- O4 V1 Zr1 in No. 13, ↑↓↑↓ spin stacking of (001) planes: DFT (PBEsol) largest spin moment on one atom 0.863 μB, energy relative to the ferromagnetic start 23.37 meV per V atom
- Br6 Cd1 Cr1 K1 in No. 149, (0001) biaxial strain, ε = -0.5%: HLE17 largest spin moment on one atom 3.353 μB
- Cr1 Sb1 Zr1 in No. 62, under uniaxial strain of +0.8% in the [010] direction: r2SCAN+rVV10 largest spin moment on one atom 3.406 μB, energy relative to the unstrained cell 0.452 meV/atom, uniaxial stress, positive in tension 0.940 GPa
- Cl3 Co1 Tl1 in No. 194, 90° spiral magnetic order: HSE06 hybrid DFT largest spin moment on one atom 2.624 μB
- F3 Mo1 in No. 221: WC largest spin moment on one atom 2.005 μB; vs measured: F3 Mo1 (distorted ReO3 type, R-3c): ordered moment = 3 μB (for Mo)
- Cr1 I6 Mn2 in No. 12, (001) biaxial strain, ε = +0.5%: HSE06 hybrid DFT largest spin moment on one atom 4.546 μB
- TiVS4 in P-3m1, on the lattice of HfVS4: HISS largest spin moment on one atom 1.122 μB
- Co1 Cu1 O6 Y2 in No. 148: v2-sregTM largest spin moment on one atom 0.787 μB
- Mg2MoInO6 in R3, -1% biaxial strain in the (0001) plane: HSE06 hybrid DFT largest spin moment on one atom 0.871 μB, energy relative to the unstrained cell 2.566 meV/atom, mean in-plane stress, positive in tension -3.488 GPa
- Cr1 Na2 O4 Sc1 in No. 10: PBEsol+SOC largest spin moment on one atom 2.777 μB, largest orbital moment on one atom, in size 0.031 μB
- NaSr2Fe2N3 in C2/c: mTASK largest spin moment on one atom 2.996 μB
- Fe7 Ga1 N2 in No. 123: HSE06 hybrid DFT largest spin moment on one atom 3.031 μB